Simulation summary

* MgZrN₂ (I4₁/amd, no. 141), T/K = 600: DFT (r2SCAN) percentage ratio of third-order to harmonic forces under classical thermal sampling 15, percent of heat-carrying phonon scattering due to four-phonon processes 16, percentage contribution of tunneling to thermal conductivity 11
* Ca₂MnRhO₆ (P2₁/m, no. 11), T/K = 300: r2SCAN+U percentage ratio of third-order to harmonic forces under classical thermal sampling 16, percent of heat-carrying phonon scattering due to four-phonon processes 8, percentage contribution of tunneling to thermal conductivity 8
* rock-salt HfC (Fm3̄m, no. 225), T/K = 600: DFT (r2SCAN) percentage ratio of third-order to harmonic forces under classical thermal sampling 13, percent of heat-carrying phonon scattering due to four-phonon processes 15, percentage contribution of tunneling to thermal conductivity 1
* orthorhombic SiP, T/K = 600: r2SCAN+rVV10 percentage ratio of third-order to harmonic forces under classical thermal sampling 19, percent of heat-carrying phonon scattering due to four-phonon processes 11, percentage contribution of tunneling to thermal conductivity 1